| Crystal | Symmetry | System | Method | Result | observed |
|---|---|---|---|---|---|
| LaI | R-3m, rhombohedral | - | r2SCAN+rVV10 | mass density 6.66 g/cm^3; cohesive energy (E_coh) 4.05 eV per atom; electronic density of states at the Fermi level N(E_F) 0.611 per eV per atom | - |
| NaCl-type SiTe | - | - | r2SCAN+rVV10 | ΔH_f 0.25 eV per atom | - |
| YAP (YAlO3) | - | - | DD-r2SCANH with spin-orbit coupling | calculated E_gap 8.63 eV | - |
| LuBi2O4Cl | P4/mmm | - | r2SCAN+rVV10 | ν_NQR of the highest-frequency ²⁰⁹Bi line 47.76 MHz | - |
| AgAlSiTe4 | I-4, tetragonal | - | at 0 K, r2SCAN+rVV10 | maximum r_ij^S 5.88 pm/V; largest n³r at constant strain 150.2 pm/V; clamped (n³r/ε)_max with ε along the field 14.52 pm/V | - |
| BiBrCl2 | Pnma, orthorhombic | - | r2SCAN+rVV10 | magnetic moment per atom 0.00 μB/atom | - |
| CuSi4P3 | R3m | - | r2SCAN | average volume per atom 18.3 Å³ per atom | - |
| NdSbO4 | P2_1/c, monoclinic | - | r2SCAN | mass density 6.85 g/cm^3; signed distance to the hull of all other phases (positive above) -58 meV atom⁻¹ | - |
| Cd3In2Te6 | Cm, monoclinic | - | r2SCAN+rVV10 | signed distance to the hull of all other phases (positive above) 24 meV atom⁻¹ | - |
| CdP4 | P2_1/c, monoclinic | - | HSE06 | calculated minimum direct band gap 1.21 eV | optical gap 1.0 eV (monoclinic, polycrystal, 300 K, optical absorption edge) |
| RbSrAs | P6_3/mmc, hexagonal | - | HSE06 | calculated E_gap 1.36 eV | - |
| Lu2Sn2O7 | Fd-3m, cubic | - | r2SCAN | mass density 8.50 g/cm^3; signed distance to the hull of all other phases (positive above) -18 meV atom⁻¹; cohesive energy (E_coh) 5.98 eV per atom | - |
| TlBe2(BO3)F2 | R32 | - | r2SCAN | magnetic moment per atom 0.00 μB/atom | - |
| NaAcGeSe4 | P2_1, monoclinic | - | r2SCAN | magnetic moment per atom 0.00 μB/atom | - |
| BiSeBr | Pnma | - | r2SCAN+D4 | magnetic moment per atom 0.00 μB/atom | - |
| Rb2TlSbI6 | I4/m | - | r2SCAN+rVV10 | average volume per atom 46.0 Å³ per atom | - |
| ThOsBN | P4/nmm, tetragonal | - | PBEsol, quasi-harmonic to first order | PBEsol coefficient of linear thermal expansion (CLTE) at 300 K, averaged over the three axes 5.7 ×10⁻⁶ K⁻¹; mean linear CTE (300–1000 K, PBEsol) 6.6 ×10⁻⁶ K⁻¹; mode-averaged Grüneisen parameter at 300 K calculated with the PBEsol functional 1.67; α_V B_T (300 K, PBEsol) 4.12 MPa/K | - |
| Lu2RhIr | Fm-3m, cubic | - | isotropic Eliashberg theory in PBEsol | superconducting T_c within the isotropic approximation to Eliashberg theory 0.0 K | - |
| Y2MgGe2 | P4/mbm, tetragonal | - | r2SCAN | average volume per atom 22.4 Å³ per atom | - |
| laitakarite (Bi4Se3) | - | - | vdW-DF-cx | mass density 8.53 g/cm^3; signed distance to the hull of all other phases (positive above) 0 meV atom⁻¹; electronic density of states at the Fermi level N(E_F) 0.06 per eV per atom | - |
| CsI2Br | Cmc21 | - | r2SCAN+rVV10 | orientation-averaged dn/dp 56.32 10⁻³ per GPa; maximum Brillouin figure of merit n⁷p²/(ρv) 3644 10⁻⁹ m² s/kg | - |
| Mg2TaN3 | Cc | - | r2SCAN+rVV10 | average volume per atom 10.3 Å³ per atom | - |
| Sr2TiNbO5S | P4mm, tetragonal | - | r2SCAN, for the best-conducting or the mean polarisation | lowest plasmon resonance energy (max-conductivity or avg. polarization) 1.49 eV | - |
| Y3AsS2 | Immm, orthorhombic | wavelength: 633, thickness: 200 | PBEsol, for the best-conducting or the mean polarisation | lowest plasmon resonance energy (max-conductivity or avg. polarization) 1.91 eV | - |